DFT results

Within DFT (PBE), L10 PdPt is found to have an electronic density of states near the Fermi level (within about 0.2 eV) of 1.759 states/eV per atom and an average electron speed at the Fermi level of 3.451 10⁵ m/s.

Within DFT (PBEsol), MnOsSn (P6₃/mmc, No. 194) is found to have an electronic density of states near the Fermi level (within about 0.2 eV) of 0.837 states/eV per atom, a spin polarisation near the Fermi level of 20.01 % and a maximum site-projected spin moment of 2.934 Bohr magnetons.

Ti₃Pb (P6₃/mmc, No. 194) (under biaxial strain of +3.6% in the (0001) plane, other dimensions fixed) was studied in DFT (PBEsol), where its electronic density of states near the Fermi level (within about 0.2 eV) equals 1.298 states/eV per atom, its elastic strain energy equals 32.89 meV atom⁻¹ and its avg. in-plane stress (+ = tension) equals 7.775 GPa.

PtIn2 (Fm-3m) was studied in MS2, where its electronic density of states near the Fermi level (within about 0.2 eV) equals 0.372 states/eV per atom and its average electron speed at the Fermi level equals 11.59 10⁵ m/s.

Ir₅PdGe₂Si (Amm2, No. 38) was studied in DFT (PBE), where its electronic density of states near the Fermi level (within about 0.2 eV) equals 0.922 states/eV per atom.

Within r2SCAN meta-GGA, SrZn₂Ge₂ (I4/mmm, No. 139) is found to have an electronic density of states near the Fermi level (within about 0.2 eV) of 0.179 states/eV per atom.

Within DFT (PBE), Co₂NiSi₆ (Immm, No. 71) (external pressure of 15 GPa) is found to have an electronic density of states near the Fermi level (within about 0.2 eV) of 0.199 states/eV per atom.

Ba₂PdO₃ (Immm, No. 71) (+3% equibiaxial strain in (001)) was studied in DFT-LDA, where its electronic density of states near the Fermi level (within about 0.2 eV) equals 0.183 states/eV per atom, its elastic strain energy equals 19.95 meV atom⁻¹ and its avg. in-plane stress (+ = tension) equals 5.914 GPa.

Na2CrFeF6 (C2/m) was studied in DFT (PBEsol), where its electronic density of states near the Fermi level (within about 0.2 eV) equals 0.692 states/eV per atom, its spin polarisation near the Fermi level equals -34.16 % and its maximum site-projected spin moment equals 3.543 Bohr magnetons.

Sb₂S (P4/nmm, No. 129) (lattice parameters set to Sb₂Se values) was studied in PBE+D3(BJ), where its electronic density of states near the Fermi level (within about 0.2 eV) equals 0.544 states/eV per atom.

Within DFT (PBE), MnNiP (P-62m, No. 189) (+0.8% equibiaxial strain in (11-20)) is found to have an electronic density of states near the Fermi level (within about 0.2 eV) of 0.603 states/eV per atom, a spin polarisation near the Fermi level of -50.59 % and a maximum site-projected spin moment of 2.638 Bohr magnetons.

Within DFT (PBEsol), FeCo₂Pd (P4/mmm, No. 123) is found to have an electronic density of states near the Fermi level (within about 0.2 eV) of 0.897 states/eV per atom, an average electron speed at the Fermi level of 3.218 10⁵ m/s, a spin polarisation near the Fermi level of -67.84 % and a maximum site-projected spin moment of 2.762 Bohr magnetons.

FePt₂Ni (P4/mmm, No. 123) (external pressure of 1.5 GPa) was studied in DFT (PBE), where its electronic density of states near the Fermi level (within about 0.2 eV) equals 0.844 states/eV per atom, its average electron speed at the Fermi level equals 3.439 10⁵ m/s, its spin polarisation near the Fermi level equals -55.31 %, its maximum site-projected spin moment equals 3.167 Bohr magnetons, its Drude plasma energy ħω_p averaged over directions equals 5.938 eV and its intraband plasma energy for polarisation parallel to the basal plane equals 6.074 eV.

PbSiGe₂ (P3m1, No. 156) (-2.4% [1-100] uniaxial strain) was studied in DFT (PBE) (remark: doubtful: the k-mesh, or the interpolation on it, may be too coarse), where its electronic density of states near the Fermi level (within about 0.2 eV) equals 0.142 states/eV per atom.

TiNbAl6 (Cmmm) (-1.5% uniaxial strain along [100]) was studied in optB88-vdW, where its electronic density of states near the Fermi level (within about 0.2 eV) equals 0.320 states/eV per atom, its elastic strain energy equals 3.061 meV atom⁻¹ and its uniaxial stress (tension positive) equals -4.279 GPa.

Within DFT-LDA, ZrTiSi₂ (Pmc2₁, No. 26) (+2% [001] uniaxial strain) is found to have an electronic density of states near the Fermi level (within about 0.2 eV) of 0.325 states/eV per atom.